{"compound": "cubic Y2O3", "space_group": "Ia-3", "system": "Hf on Y's site next to Zr on Y's site, charge +1, spin 1/2, on the Y site with 6 O at a mean 2.28 Å and the Y site with 6 O at a mean 2.28 Å, about C1 symmetry, nucleus: Y with 6 O at 2.24 to 2.36 Å, 3.83 Å from the atom with the most spin", "method": "HSE06", "remark": "hardly checked against measurements for such a metal; the isotropic part lacks core polarization", "⁸⁹Y isotropic hyperfine coupling constant [MHz]": -5.43, "A_dip(⁸⁹Y) (A∥ = A_iso + 2A_dip) [MHz]": -1.73}